| crystal | space group | system | theory | remark | log10 of the vacancies per host atom needed to trap half of the P (100 °C) | log10 of the vacancies per host atom needed to trap half of the P (400 °C) | log10 of the vacancies per host atom needed to trap half of the P (800 °C) |
|---|---|---|---|---|---|---|---|
| TaSi2 | P6222 | P trapped at a vacancy of Ta | r2SCAN+rVV10 on rescaled r2SCAN geometries | not checked against measurements | -41.2 | -23.5 | -15.3 |